Calculated properties

Q: What does r²SCAN give for ordered La₂AsTe₀.₅S₀.₅(110) [Imma] (film thickness 15.3 Å)?
A: The calculated energy band gap is 0.0 eV.

Q: What does HSE give for LaPtAs [I41md] (remark: doubtful: it includes the strain energy of another functional's geometry)?
A: The ΔE_f is -1.5 eV/atom.

Task: estimate the LDA result for PtNi3Si5 [P3m1].
Answer: density of states within about 0.4 eV of the Fermi energy 0.300 states/eV per atom

Task: estimate the SCAN result for Nb substituting for Ti in TiCl2 [Fmm2] (1 in 12) (remark: doubtful: it includes the strain energy of another functional's geometry).
Answer: ΔE_sub 2.2 eV

Q: What does LDA give for V₂CrCo [P4/mmm]?
A: The density of states within about 0.4 eV of the Fermi energy is 1.197 states/eV per atom and the largest local spin magnetic moment μ_spin is 0.000 Bohr magnetons.

Task: estimate the r²SCAN result for V₄CuTe₈(001) [F-43m] (film thickness 10.7 Å).
Answer: density of states within about 0.2 eV of the Fermi energy 0.497 states/eV per atom, spin polarization ratio near the Fermi energy 21.11 % and largest local spin magnetic moment μ_spin 1.947 Bohr magnetons

Q: What does HSE give for Ir substituting for Ge (Ir_Ge) in wurtzite-derived magnesium germanium nitride (1 out of 8)?
A: The calculated ε(lowest unoccupied) − ε(highest occupied) is 1.496 eV, the total spin magnetic moment of the cell is 1 Bohr magnetons and the largest local spin magnetic moment μ_spin is 0.466 Bohr magnetons.

Q: What does DD-r²SCANH give for Cd substituting for Mg (Cd_Mg) in MgCN₂ (magnesium cyanamide) [R-3m] (1 out of 8)?
A: The calculated largest spacing between adjacent energy levels near the Fermi level is 5.949 eV and the calculated ε(lowest unoccupied) − ε(highest occupied) is 5.949 eV.

Task: estimate the HSE06@PBE result for ordered Si₀.₅Ge₀.₅(001) [C2/m] (H-terminated 6.7 Å slab) (remark: doubtful: the cell's symmetry or starting geometry may have kept it from a lower structure).
Answer: IP 5.5 eV

Q: What does HISS give for K₂Pd₃Se₄(110) [Fmmm] (film thickness 5.5 Å)?
A: The calculated energy band gap is 0.4 eV.

Q: What does PET-MAD-S 1.6 (machine-learned potential) give for YPtZnAl₂ [I4mm]?
A: The elastic modulus C44 is 42.10 GPa, the Voigt-Reuss-Hill Poisson ratio ν_VRH is 0.365, the isotropic aggregate V_P is 4.301 km/s, the isotropic aggregate V_S is 1.981 km/s and the Debye temperature derived from elastic moduli is 251.7 K.

Task: estimate the WC result for AuAlS₂(101) [P4₂/m] (film thickness 16.7 Å).
Answer: calculated energy band gap 2.7 eV

Task: estimate the TM result for a slab model of the (001) surface of CrRh₂ (~11 Å thick).
Answer: work function Φ 4.9 eV

Task: estimate the r²SCAN result for Se substituting for P (Se_P) in ordered CdSiP₀.₅As₁.₅ [C2] (1 out of 4).
Answer: calculated largest spacing between adjacent energy levels near the Fermi level 1.050 eV and calculated ε(lowest unoccupied) − ε(highest occupied) 0.000 eV

Task: estimate the r²SCAN+D3(BJ)-ATM result for Ga substituting for Al in hexagonal CsAlF4 [P-62m] (1 in 6).
Answer: ΔE_sub 3.8 eV

Q: What does AM05 give for Ga₅AlP₂As₄ [Cm]?
A: The hole effective mass m_h* harmonically averaged over directions is 0.167 m_e.

Q: What does r²SCAN give for Sr2AuBiO6 [C2/m]?
A: The lattice parameter along the a axis is 11.36 Å, the lattice constant b is 5.587 Å and the c-axis lattice parameter is 5.154 Å.

Task: estimate the r²SCAN result for Pb substituting for In (Pb_In) (site 2 of 3) in In₃Al₂N₃P₂ [Cm] (1 out of 9).
Answer: lattice parameter along the a axis 18.63 Å, lattice constant b 3.634 Å, c-axis lattice parameter 5.168 Å, average of the 4 shortest interatomic distances from the doping site 2.445 Å and relative change in mean atomic volume 1.502 %

Task: estimate the r²SCAN+rVV10 result for the (001) surface of Ni4Al [I4/m] (5.3 Å film).
Answer: work function Φ 4.9 eV

Q: What does HISS give for TaNb2Mo5C8 [Pm]?
A: The calculated energy band gap is 0.0 eV.

Task: estimate the r²SCAN result for the neutral Mg vacancy (V_Mg) (site 2 of 5) in Mg₁₅Sb [P-6m2] (supercell size: 48 atoms, chemical potential limit: Sb-rich).
Answer: formation energy E_f 1.0 eV

Q: What does PET-OMat-S (machine-learned potential) give for BaFeCuGa₅ [C2/m]?
A: The ΔE_f is -0.2 eV/atom.

Q: What does r²SCAN give for the neutral Cu vacancy (V_Cu) in Pt₂Pd₉Cu [P4/mmm] (48-atom supercell)?
A: The density of states within about 0.4 eV of the Fermi energy is 1.476 states/eV per atom.

Q: What does r²SCAN give for CdSbO₃ [R3]?
A: The average volume per atom is 14 Å³ per atom.

Q: What does HSE give for CaCu₂O₄ [Pmna]?
A: The calculated largest spacing between adjacent energy levels near the Fermi level is 2.555 eV and the calculated ε(lowest unoccupied) − ε(highest occupied) is 2.555 eV.

Task: estimate the r²SCAN+rVV10 result for the neutral S vacancy (V_S) (next to 1 Ag, 1 Sc and 2 Zr) in ScAgZrS₄ [Imma] (28-atom supercell).
Answer: calculated largest spacing between adjacent energy levels near the Fermi level 0.963 eV and calculated ε(lowest unoccupied) − ε(highest occupied) 0.963 eV

Task: estimate the GGA-PBEsol result for Ag₂SiTe₃ [P2₁/c].
Answer: lattice parameter along the a axis 7.086 Å, lattice constant b 7.261 Å and c-axis lattice parameter 14.64 Å

Task: estimate the HSE result for RhPtGe [F-43m].
Answer: bulk modulus K 210 GPa

Q: What does MACE-MPA-0 (machine-learned potential) give for Co₃Al₂Si [P4/mmm]?
A: The ΔE_f is -0.6 eV/atom.

Task: estimate the rMS-RPBEl result for Sc₄Co₃Ge [P4/mmm].
Answer: total magnetic moment per atom 0.2 μB per atom

Q: What does GGA-PBEsol give for Y₂HfRh₂(100) [P4/mbm] (film thickness 10.4 Å)?
A: The work function Φ is 3.4 eV.

Q: What does rVV10 give for Zr substituting for Ta in 2H-TaSe2 [P63/mmc] (1 in 8)?
A: The ΔE_sub is -1.0 eV.